Simulation summary

[r2SCAN] NaScNp2O8 [Cmmm]: calculated band-gap energy = 1.4 eV